Calculated properties

| Crystal | Symmetry | Case | Functional | Remark | Electron effective mass [m_e] |
|---|---|---|---|---|---|
| SnLaCsF6 | P321 | - | r²SCAN | doubtful | 1.73 |
| Cu2KRbH4 | F-43m | - | r²SCAN | - | 0.25 |
| GaInSrBaO5 | Cm | - | r²SCAN | - | 0.30 |
| LiCu2TaS4 | P-42m | - | LMBJ | - | 1.41 |
| 1T-PtS2 | P-3m1 | - | r²SCAN+D3(BJ) | - | 0.30 |
| Ir4Sb4TeS3 | R3 | - | HSE06 | doubtful | 0.62 |
| CsPdBr3 | C2/c | - | LDA (VWN) | - | 0.78 |
| Lu2ZrTiO7 | Imma | - | OFR2 | - | 0.74 |
| Zn3Sb2O6 | P21/c | - | optB86b-vdW | - | 1.90 |
| Y2Sc6AlGaN10 | C2 | - | HLE17 | - | 0.38 |
| WCa2O5 | C2 | - | LAK | - | 2.97 |
| BiAg4Sb3O4S4 | I4mm | - | r²SCAN+D3(BJ) | - | 0.27 |
| ZrHf2S3Se3 | P31m | isolated sheet, N = 2 layers | rVV10 | - | 0.44 |
| Tl2TeCl2Br4 | C2/m | - | WC | - | 0.59 |
| ZrS2 | R-3m | - | MS2 | - | 0.61 |
| CuLaMgAs2 | P3m1 | - | vdW-DF2 | - | 0.52 |
| Bi6Se4S2Te3 | P-1 | - | rev-vdW-DF2 | - | 0.13 |
| Sc2SrS3O | Cmc21 | - | r²SCAN | - | 0.62 |
| BiMgRb | P4/nmm | - | WC | - | 0.05 |
| PtZrSSe3 | Cm | - | r²SCAN+rVV10 | - | 0.45 |
| PtZr4HfS12 | C2/m | - | LDA | - | 0.70 |
| Hf5S8Se2 | C2/m | - | r²SCAN+D3(BJ) | doubtful | 0.61 |
| CdCaPH | P63mc | - | HISS | - | 0.44 |
| Al2MgSe3S | Cm | - | PBEsol | - | 0.21 |
| ZnHg2STe2 | I-4m2 | - | HSEsol | - | 0.04 |
| TlCaBr3 | P21/m | isolated sheet, 1-layer-thick film | rVV10 | doubtful | 1.04 |
| Ba2GeTe4 | P21/m | - | PBEsol | doubtful | 0.55 |
| CaY2O4 | Cmcm | - | mBJ | - | 0.92 |
| Cs2K2CdAs2 | R-3m | - | mBEEF | - | 0.32 |
| tin selenide (SnSe) | P21/m | isolated sheet, 1-layer-thick film | HISS | doubtful: the cells may differ in a second way, such as a distortion that only some of them made, so their differences needn't come from the stated change | 0.12 |
| Pb4Ca2TeSe3S2 | Pmm2 | - | LDA | - | 0.20 |
| Hg3Mg2CaO6 | C2/m | - | HSE06 | doubtful | 0.52 |